Calculated properties

intermetallic YAuIn2 in Cmcm
functional: r2SCAN meta-GGA
occupation n_4d per Y atom: 2.1
occupied Y 4d band centre relative to EF: -2.47 eV
occupation n_5d per Au atom: 9.5
occupied Au 5d band centre relative to EF: -5.44 eV
occupation n_5s per In atom: 1.1
occupied In 5s band centre relative to EF: -6.36 eV

RbLiZrS3 in P21/m
functional: r2SCAN meta-GGA
occupation n_4p per Rb atom: 6.0
DOS-weighted average of E − E_VBM over occupied Rb 4p states: -10.16 eV
occupation n_4d per Zr atom: 2.5
occupation n_3p per S atom: 4.9
DOS-weighted average of E − E_VBM over occupied S 3p states: -1.69 eV